ThOBr2 (P63/mmc) by r2SCAN, of the electrons alone, at long wavelengths => RI 1.985, birefringence magnitude 0.237
Zr3GeO8 (I-42m) by r2SCAN, of the electrons alone, at long wavelengths => RI 2.188, birefringence magnitude 0.085
Co3AlO6 (C2/m) by r2SCAN, of the electrons alone, at long wavelengths => RI 2.521, birefringence magnitude 0.612
double perovskite Ba2LuSbO6 by r2SCAN, of the electrons alone, at long wavelengths => RI 2.010, birefringence magnitude 0.000
Hf2N2Se (Immm) by r2SCAN, of the electrons alone, at long wavelengths => RI 2.733, birefringence magnitude 0.460
RbLiF2 (I-42d) by r2SCAN, of the electrons alone, at long wavelengths => RI 1.430, birefringence magnitude 0.004
Li2Mg2HfSe5 (C2/m) by r2SCAN, of the electrons alone => RI 2.640, birefringence magnitude 0.129
ScP3O8F2 (P1) by r2SCAN, of the electrons alone, at long wavelengths => RI 1.558, birefringence magnitude 0.046